Crystal & Symmetry & Functional & Remark & Energy of mixing from Rb2GeClBr3 and Rb2GeClI3 in the Immm structure [meV/atom] \\
\hline
Rb₂GeClIBr₂ & Immm, No. 71 & HSE06 hybrid DFT & doubtful: the cell and its end members may not have kept one structure & 25.55 \\